First-principles data

When a substitutional gold impurity neighboring a substitutional tin impurity (AuSi–SnSi) in silicon (defect charge of -1) is calculated with r2SCAN meta-GGA (remark: such values missed their lab check; one k-point can split like atoms by about 0.3 eV; the frozen core may make Si's shifts 10 to 20% too large), the Si 2p BE(defective) − BE(pristine), initial state only, 2-atom mean for the higher-valued of 2 kinds of site at 4.1 Å from the defect centre is -0.25 eV, the initial-state Si 2p core-level shift (CLS) in binding energy vs. pristine bulk, mean over 2 atoms 4.6 Å from the defect centre is -0.21 eV, the Si 2p binding energy shift relative to defect-free bulk in the initial-state approximation (single atom 4.7 Å from the defect centre) is -0.38 eV and the Si 2p binding energy shift relative to defect-free bulk in the initial-state approximation (single atom 5.1 Å from the defect centre) is -0.11 eV. We ran r2SCAN meta-GGA on Hf on Si's site next to interstitial O in alpha-quartz SiO2 (P3221) (charge -2) (remark: such values missed their lab check; the frozen core may make Si's shifts 10 to 20% too large) and found that its Si 2p binding energy shift relative to defect-free bulk in the initial-state approximation (single atom 1.7 Å from the defect centre) is -2.17 eV, its Si 2p binding energy shift relative to defect-free bulk in the initial-state approximation (single atom 2.3 Å from the defect centre) is -2.02 eV and its Si 2p binding energy shift relative to defect-free bulk in the initial-state approximation (single atom 3.1 Å from the defect centre) is -2.49 eV.